{"formula": "reaction Ti(N(CH3)2)2Cl2* → Ti(N(CH3)2)Cl2* + N(CH3)2* on Si-terminated C54-TiSi2(111) precovered with 17.6 Si per nm²", "case": "1.36 nm² cell", "xc": "harmonic transition-state theory on RPBE//rev-vdW-DF2", "remark": "the surface itself rearranges; the layer rearranges into a lower form than its reference; the layer has a lower arrangement that the search missed; the saddle has no imaginary mode on a rigid slab; counts from the reactant's rearranged layer; the search may have missed a lower arrangement of the layer; DFT didn't follow the whole path; the reactant is unbound in this method, so this means little", "log10 of the forward rate constant in s⁻¹ (200 °C)": 7.9, "log10 of the forward rate constant in s⁻¹ (300 °C)": 8.6, "log10 of the forward rate constant in s⁻¹ (400 °C)": 9.0}
{"formula": "clean Si(111)-2×2 with adatoms", "case": "reaction SiH3Cl(g) → SiH2Cl* + H* (dissociative adsorption; SiH2Cl goes to the Si rest atom and H to the Si adatom) at an adatom and the nearest rest atom (bare Si and bare Si), 1.54 nm² cell", "xc": "RPBE//r²SCAN+rVV10", "remark": "not checked against measurements", "adsorption energy before reaction (negative if bound) [eV]": 0.16, "reaction energy (from the separated reactants to the product) [eV]": -1.29}
{"formula": "two-atom system of uncharged Ca and V in free space", "case": "lowest electronic state found, spin-unrestricted", "xc": "scalar-relativistic MP2", "remark": "unlike r2SCAN's", "net number of unpaired spins (1.3 Å apart)": 1, "net number of unpaired spins (1.5 Å apart)": 1}
{"formula": "a-In-Ga-O (cation ratio In:Ga = 1:5)", "case": "Ga atom (bonded to 4 O; 2.51 Å from the defect) at interstitial H (charge +1; as a hydroxyl; nearest metals Ga at 2.3 Å, Ga at 2.4 Å, Ga at 2.5 Å, Ga at 2.8 Å and Ga at 3.4 Å)", "xc": "r²SCAN", "remark": "not checked against measurements; a learned potential made the glass; includes a lasting rearrangement of the glass; without the cell's charged background, about 0.2 eV higher per unit of positive charge; with the core hole its sign may differ", "initial-state Ga 1s binding-energy shift (relative to its element's mean in the defect-free film) [eV]": -0.33, "initial-state Ga 1s binding-energy shift (relative to the same atom without the defect) [eV]": -0.01}
{"formula": "amorphous SiO2 surface with 4.1 OH groups per nm²", "case": "band of the Si-O stretch of O bonded to Hf and Si (mixed with the symmetric Hf-O stretch of O bonded to Hf and Si; motion of the slab's own bonds; the highest in wavenumber of 3 such; one mode per cell) at the reacting site after the step O-H* + (O)2HfCl2* → (O)3HfCl* + HCl (earlier: HfCl4 binds at O-H and loses Cl as HCl, then the grafted group loses Cl as HCl to another O-H), 1.5 nm² cell", "xc": "GGA-PBEsol", "remark": "such values missed their lab check in r2SCAN+rVV10; one small patch, and a learned potential made the glass; the product may have lower forms", "harmonic wavenumber [cm-1]": 1070}
{"formula": "hydrogen ion (proton) bound to O at the 180° ferroelectric domain wall on (010) in polar orthorhombic (Pca2₁) HfO2", "case": "with the tetragonal pattern reversed and the polar layers in register, which is locally Pbca, charge +1, defect at (0.25, 0.25, 0.25) of the non-polar parent's cell, 4-fold O site, one defect per 53 Å² of wall", "xc": "r²SCAN on r²SCAN+rVV10 geometries", "remark": "not checked against measurements; the proton changes its anion as the wall passes; uncorrected for its images' field, which can attract the wall; the defect changes its form as the wall passes", "size of its energy difference between the two domains [eV]": 0.001}
{"formula": "amorphous multicomponent oxide with In, Ga and Zn cations in a mole ratio of 2:1:2", "case": "O atom (neighbours Zn at 1.94 Å (which has 4 O), Ga at 1.96 Å (5 O), Zn at 2.03 Å (6 O), Zn at 2.07 Å (5 O)), defect-free, quenched sample 3, 1 eV broadening, energy scale calibrated to ZnO's measured peak", "xc": "r²SCAN with half a core hole", "remark": "such values missed their lab check; a learned potential made the glass", "onset of the O K-edge absorption (where the cross-section reaches 0.25 Mb) [eV]": 532.38, "centroid of the O K-edge absorption (over 528 to 548 eV) [eV]": 539.00, "peak energy of the O K-edge absorption (1st of 2 peaks) [eV]": 534.9, "peak energy of the O K-edge absorption (2nd of 2 peaks) [eV]": 539.7}
{"formula": "HfF4(100) carrying one additional HfF4 formula unit", "case": "reaction Hf(CH3)2* + F* + Al(CH3)3(g) → Hf(CH3)3* + AlF(CH3)2(g) at the added Hf atom (originally bonded to 6 F), 1.52 nm² cell", "xc": "rev-vdW-DF2//r²SCAN+rVV10", "remark": "not checked against measurements", "reaction energy of the ligand's uptake [eV]": 0.16}
{"formula": "Rh (metallic rhodium)", "sg": "Fm-3m", "case": "substitutional Hf atom", "xc": "r²SCAN + defect scattering theory", "residual resistivity in the dilute limit [μΩ cm per at.%]": 2.70}
{"formula": "an adlayer of AlCl on Ir(111)", "case": "1.03 nm² cell", "xc": "rev-vdW-DF2", "work function (9.7 per nm²) [eV]": 4.62, "mean Bader charge per adsorbate (9.7 per nm²) [e]": 1.25, "work function (10.7 per nm²) [eV]": 5.01, "mean Bader charge per adsorbate (10.7 per nm²) [e]": 1.28}
{"formula": "clean Cu(111)", "case": "reaction BuNH2 → C4H10N* + H* (by N-H scission; BuNH2 = butylamine), 0.88 nm² cell, gas at 10 Pa", "xc": "transition-state theory on r²SCAN+rVV10", "remark": "this method missed its lab check on sticking probabilities", "log10 of the prefactor of the reaction from the adsorbed state in s⁻¹ (250 °C)": 13.5, "log10 of the rate constant of the reaction from the adsorbed state in s⁻¹ (250 °C)": -0.3}
{"formula": "the gas-phase reaction CoCp(CO)(SMe2) → CoCp(SMe2) + CO", "xc": "a collision-limit estimate on ωB97M(2)//PBE0-D3(BJ)", "remark": "not checked against measurements; far from the other functionals; a ground state's spin is unsure", "log10 of an upper bound on the high-pressure rate constant in s⁻¹ (200 °C)": -12.8, "log10 of an upper bound on the high-pressure rate constant in s⁻¹ (300 °C)": -7.1, "log10 of an upper bound on the high-pressure rate constant in s⁻¹ (400 °C)": -3.2}
{"formula": "Ru(EtCp)2 adsorbed on Ru(0001) precovered with 5.0 O per nm²", "case": "1.59 nm² cell", "xc": "rev-vdW-DF2", "shortest bond from adsorbate C to surface Ru [Å]": 2.30, "shortest bond from adsorbate H to surface Ru [Å]": 1.94, "longest C-C bond length within the adsorbate [Å]": 1.53, "longest Ru-C bond length within the adsorbate [Å]": 2.23, "C-H bond length within the adsorbate [Å]": 1.16}
{"formula": "two-atom system of uncharged Sn and Hf in free space", "case": "lowest electronic state found, relative to the separate atoms", "xc": "scalar-relativistic LDA", "remark": "not checked against measurements; lacks spin-orbit coupling, which matters here", "interaction energy (1.8 Å apart) [eV]": 6.697, "interaction energy (2 Å apart) [eV]": 0.596, "interaction energy (2.2 Å apart) [eV]": -2.140, "interaction energy (2.4 Å apart) [eV]": -3.138}
{"formula": "non-crystalline InGaZnO4", "case": "O atom (bonded to 3 In and 1 Zn; 2.52 Å from the defect) at an O vacancy holding one H (charge -1; as H on metal; the missing O was bonded to 2 In, 1 Ga and 1 Zn; nearest metals In at 2.1 Å, Ga at 2.1 Å, Zn at 2.2 Å, In at 2.3 Å and Zn at 3.3 Å)", "xc": "HSE06 on r²SCAN geometries", "remark": "such values missed their lab check; a learned potential made the glass; it may ionize in a larger cell; metals trap two of the electrons, and in HSE06 such forms are almost never as stable as charge +1; the sign means little, as η is near 1", "quadrupole coupling C_Q of ¹⁷O [MHz]": 1.20}
{"formula": "polar orthorhombic (Pca21) ZrO2 with Sr on 3.12% of the cation sites and compensating vacancies on 1.56% of the O sites", "case": "(111) film at +2% biaxial strain, one quasi-random Zr31SrO63 cell, uniform polarization reversal with the polar and spacer layers swapping roles", "xc": "HSE06 on r²SCAN+rVV10 geometries", "computed band gap (at the transition state) [eV]": 5.3}
{"formula": "extra K atom in porous OSG (SiCOH) with CH3:Si = 2:3", "case": "mean over cells' lowest sites", "xc": "r²SCAN", "remark": "not checked against measurements; the glass is a bond-switching model; charge or spin leaves the guest in some cells", "transition level above valence band (+1/0) [eV]": 5.37}
{"formula": "amorphous Si3N4 with 4.3 NH2 and 4.3 NH per nm²", "case": "reaction [C5H7O2]* + Hf(MeCp)2Me2 → Me* + [C5H7O2]Hf(MeCp)2Me (Hf(MeCp)2Me2 = dimethylbis(methylcyclopentadienyl)hafnium) at a full inhibitor layer of acetylacetone (enol) (bound by Hacac + NH2* → C5H7O2* + NH3; 3.4 per nm²), less one molecule per cell,, 1.16 nm² cell, gas at 10 Pa", "xc": "transition-state theory on rev-vdW-DF2//r²SCAN+rVV10", "remark": "not checked against measurements; from a constrained structure, not a true saddle; its edge-sharing tetrahedra may be unusually reactive; one patch of a glass that a learned potential made; the slab has a lower form; with estimated vibrations", "log10 of the rate constant of the reaction from the adsorbed state in s⁻¹ (250 °C)": -28.1}
{"formula": "YPd5Al2", "sg": "I4/mmm", "case": "r2SCAN structure", "xc": "r²SCAN + SOC + Boltzmann transport with a constant mean free path", "remark": "the same calculation in r2SCAN missed its lab check; the mean Hall coefficient's sign depends on the scattering that is assumed; so anisotropic that a polycrystal's value can lie far from the mean", "ordinary weak-field Hall coefficient at 295 K (negative if electron-like) (field along a) [×10⁻¹⁰ m³/C]": 0.125, "ordinary weak-field Hall coefficient at 295 K (negative if electron-like) (field along c) [×10⁻¹⁰ m³/C]": 2.17, "ordinary weak-field Hall coefficient at 295 K (negative if electron-like) (averaged over directions) [×10⁻¹⁰ m³/C]": 0.805}
{"formula": "epitaxial Pt film lattice-matched in plane to the bare TiN(100) substrate", "case": "2 monolayers", "xc": "r²SCAN+rVV10", "work function [eV]": 5.77, "shortest distance from the first layer to substrate N [Å]": 2.04, "Bader charge per atom of the first layer [e]": -0.15, "magnitude of the top layer's Hirshfeld spin moment per atom [μB]": 0.00, "top layer's d-band centre relative to the Fermi level [eV]": -1.71}
{"formula": "C on B's site beside a vacancy of N in free-standing monolayer h-BN", "xc": "rev-vdW-DF2", "most stable charge with Fermi level in mid gap [e]": 0.00}
{"formula": "the aqueous conversion of [ZnF2(H2O)4] (octahedral, singlet) to [ZnF2(H2O)2] (tetrahedral, singlet)", "case": "balanced by liquid water", "xc": "LC-ωPBE-D3(BJ)/SMD//B3LYP-D4 with no outer waters", "remark": "not checked against measurements", "standard Gibbs energy change at 25 °C [kJ/mol]": -18.3}
{"formula": "gas-phase electron–CH2F2 collision process yielding the CH2F⁺ fragment ion, a neutral F atom and 2 free electrons", "xc": "PBE0-D3(BJ)//ωB97X-D3(BJ)", "thermochemical threshold energy at 0 K [eV]": 14.13}
{"formula": "amorphous HfO2 layer between (001)-oriented TiN electrodes with an additional 5.2 oxygen atoms per square nanometre", "case": "Hf atom (bonded to 7 O at 2.07 to 2.24 Å and 1 N at 2.73 Å; bonded to the added O; 2.6 Å into the amorphous HfO2 from the electrode's outer plane) at interstitial O (1.8 Å into the amorphous HfO2 from the electrode's outer plane) in a stack", "xc": "r²SCAN ΔSCF", "remark": "atoms' shifts narrowly missed their lab check; one small model of the interface; the stack has a lower, rebuilt form; includes a wider rearrangement of the stack; atoms move off their sites; the shift's zero is unsure by a few tenths of an eV; the frozen core made Hf's shifts 21% too large in test molecules", "core-level Hf 4f binding-energy shift (relative to the mean line 3 to 5.5 Å from the metal in the amorphous HfO2 without the defect) [eV]": -0.23}